We ran rev-vdW-DF2 on the surface reaction Ta(CH<sub>3</sub>)(NH)Cl(a) → Ta(CH<sub>3</sub>)(NH)(a) + Cl(a) on the N termination of ε-TaN(10-11) (remark: an earlier saddle may be higher) and found that its r(Ta···Cl) of the scissile bond in the transition structure is 2.98 Å, its ν‡ (magnitude of the imaginary frequency, fixed slab) is 15 cm-1, its total net Bader charge of the adsorbed species in the TS geometry is -0.23 e and its ZPE difference between transition state and initial state is -0.02 eV.
When Ta(CH<sub>3</sub>)<sub>3</sub>Cl<sub>2</sub>* → Ta(CH<sub>3</sub>)<sub>3</sub>Cl* + Cl* on TaSi<sub>2</sub>(10-12), Si-terminated, 3.9 N(CH<sub>3</sub>)<sub>2</sub> nm⁻² precoverage (supercell area of 1.53 nm²) is calculated with rev-vdW-DF2, the r(Ta···Cl) of the scissile bond in the transition structure is 3.38 Å, the ν‡ (magnitude of the imaginary frequency, fixed slab) is 44 cm-1, the total net Bader charge of the adsorbed species in the TS geometry is -0.53 e and the ZPE difference between transition state and initial state is -0.05 eV.